First-principles data

compound & space group & case & method & remark & result \\
\hline
unsupported ($\bar{1}$01) nanosheet comprising 8 cationic layers of m-HfO$_2$ (P21/c) & - & 1x2 slab supercell without adsorbates & one-shot HSE06 on r2SCAN+rVV10 orbitals and geometries & not checked against measurements & surface energy per unit area (mean of both faces) 1.47 J m⁻²; E − E(bulk monoclinic P21/c) 398.7 meV per cation \\
isolated Bi atom on substrate-free 1H-WSe$_2$ single layer with two side-by-side through-thickness Se divacancies & - & - & RPBE on r2SCAN+rVV10 geometries & not checked against measurements; leaving the opening costs more & through-sheet diffusion barrier from where the atom lands 2.70 eV \\
alpha-quartz SiO$_2$ & P3$_2$21 & Ge incorporated on the Si sublattice next to B incorporated on the Si sublattice, charge 0, spin 1/2, about C1 symmetry, nucleus: Si with 4 O at 1.61 to 1.62 Å, 3.33 Å from the atom with the most spin & PBEsol on HSE06 geometries & - & spin density integrated over the atom's Voronoi cell 0.000 electrons \\
InP (indium phosphide) & F$\bar{4}$3m & under (111)[11$\bar{2}$] shear, all other stress components relaxed & r2SCAN & - & bond distance r_In–P (bond with the largest elongation, shear strain 17.5%) 2.577 Å; bond distance r_In–P (bond with the largest elongation, shear strain 21%) 2.585 Å; bond distance r_In–P (bond with the largest elongation, shear strain 24.5%) 2.593 Å; bond distance r_In–P (bond with the largest elongation, shear strain 28%) 2.602 Å; bond distance r_In–P (bond with the largest elongation, shear strain 31.5%) 2.612 Å; bond distance r_In–P (bond with the largest elongation, shear strain 35%) 2.622 Å \\
amorphous phase of In-Ga-Zn-O with 1:1:4 cation stoichiometry & - & O atom (bonded to 1 In and 2 Zn; 3.74 Å from the defect) at an O vacancy holding two H (charge +2; as one H on metal and a hydroxyl; the missing O was bonded to 1 In and 3 Zn; nearest metals Zn at 1.9 Å, Zn at 2.0 Å, Zn at 2.4 Å, In at 2.6 Å and Ga at 3.1 Å) & r2SCAN & not checked against measurements; a learned potential made the glass; without the cell's charged background, about 0.2 eV higher per unit of positive charge; with the core hole its sign may differ & initial-state O 1s core-level binding energy shift relative to the O average in the defect-free film -0.32 eV; ΔE$_B$(O 1s, initial state) with respect to the same site in the defect-free cell 0.29 eV \\
gaseous SbCl2 & - & name: antimony dichloride & B2GP-PLYP-D3(BJ)//ωB97X-D3(BJ) & not checked against measurements & ionization energy without geometry relaxation 8.34 eV; adiabatic ionisation potential (AIP) 8.28 eV; electron affinity (vertical) 1.58 eV \\
hydroxylated α-Al2O3(0001), with 15.3 bridging OH per nm² & - & ordered monolayer of the aminosilane C10H17NSi (O-H* + R-SiMe2(NMe2) → O-SiMe2R* + HNMe2, R = phenyl), 3.41 molecules per nm², 2 per cell & optB88-vdW on rev-vdW-DF2 geometries & this kind of calculation missed its lab check; such changes were mostly too negative; includes a rearrangement of the surface & coating-induced work function change Δφ from the vacuum level shift under flat-band conditions 1.05 eV \\
orthorhombic Pca2_1 HfO$_2$ doped with Sn on 6.25% of the cation sites, with uncompensated vacancies on 1.56% of the O sites & - & 0 GPa, one Hf$_{30}$Sn$_2$O$_{63}$ quasirandom supercell, spatially uniform +P to −P switching, cross-plane oxygen motion through Pbcm & HSE06 on r2SCAN+rVV10 geometries & not checked against measurements & ΔE$_{sw}$ (switching barrier) 185.3 meV per formula unit \\
hydroxyl-covered wurtzite-type ZnO(0001) bearing 5.6 bridge-bonded OH groups per square nanometer & - & C atom (in C2F3O2; bonded to 3 F and C) of the adsorbed product of the step OH* + CF3COOH → O2CCF3* + H2O, 0.92 nm⁻² coverage & r2SCAN ΔSCF on r2SCAN+rVV10 geometries & not checked against measurements; the slab has an unscreened polarization field; the product may have lower forms & initial-state C 1s binding energy shift with respect to C bound to 3 F and another C in gaseous CF$_3$COOH -1.70 eV \\
reaction H2* → 2 H* on Si-terminated CoSi2(111) precovered with 2.0 Co(Cp) per nm² & - & A = 1.49 nm² & r2SCAN+rVV10//rev-vdW-DF2 & not checked against measurements & reaction energy with each species adsorbed separately -0.74 eV \\
crystalline GaAs (F-43m) containing 6.25 Sn_Ga impurities per hundred Ga sites (1.4×10²¹ cm⁻³) & - & periodically repeated neutral dopants, lattice constants fixed at the undoped r2SCAN values, no SOC & r2SCAN & the same calculation in HSE06 missed its lab check; the sampled k-points may miss some valleys & optical gap widening in a charged cell of the undoped host with as many extra electrons and a uniform positive background 0.943 eV; optical mass of the pristine host at the same free-electron density with compensating jellium 0.233 m_e; Drude plasma frequency of the pristine host with the same electron concentration and a uniform compensating background 2.85 eV \\
pristine Cu(111) & - & reaction AlMe2(OiPr) → AlMe2* + OiPr* (AlMe2(OiPr) = isopropoxodimethylaluminium), supercell area of 0.88 nm² & r2SCAN+rVV10 & not checked against measurements & reaction energy to the adsorbed products, relative to the separated reactants -0.96 eV \\
TiN (titanium nitride) & Fm$\bar{3}$m & under (110)[1$\bar{1}$0] shear, all other stress components relaxed & r2SCAN & - & ε$_⊥$ (normal to the slip plane) at shear strain γ = 1.4% 0.0 %; ε$_⊥$ (normal to the slip plane) at shear strain γ = 3.5% 0.2 %; ε$_⊥$ (normal to the slip plane) at shear strain γ = 7% 0.6 %; ε$_⊥$ (normal to the slip plane) at shear strain γ = 10.5% 1.5 % \\
CuInP2S6-type monolayer of CuInP2Se6 at the transition state of uniform reversal with its dipole like the polar form's & - & the polar form is taken with its dipole pointing up, in an applied vertical field D/ε0, positive upward, atoms held fixed & r2SCAN+rVV10 & not checked against measurements & energy relative to its polar form at -2 V/nm 100.78 meV per 10-atom cell; energy relative to its polar form at -1 V/nm 107.91 meV per 10-atom cell; energy relative to its polar form at -0.4 V/nm 112.27 meV per 10-atom cell; energy relative to its polar form at 0 V/nm 115.20 meV per 10-atom cell; energy relative to its polar form at 0.4 V/nm 118.17 meV per 10-atom cell; energy relative to its polar form at 1 V/nm 122.66 meV per 10-atom cell \\
gas-phase ion-pair dissociation e⁻ + MoSF$_3$ → MoSF$_2$⁺ + F⁻ + e⁻ & - & - & PBE0-D3(BJ)//ωB97X-D3(BJ) & not checked against measurements & 0 K thermochemical limit for the reaction 10.32 eV \\
β-Si$_3$N$_4$(0001) surface with 6.0 OH/nm² and 6.0 NH/nm² & - & ordered monolayer of the silanetriol C8H20O3Si (O-H* + R-Si(OH)3 → O-Si(OH)2R* + H2O, R = octyl), packing density 4 molecules/nm², 2 per supercell & optB88-vdW on rev-vdW-DF2 geometries & this kind of calculation missed its lab check; such changes were mostly too negative; the silanes aren't cross-linked & coating-induced work function change Δφ from the vacuum level shift under flat-band conditions -1.54 eV \\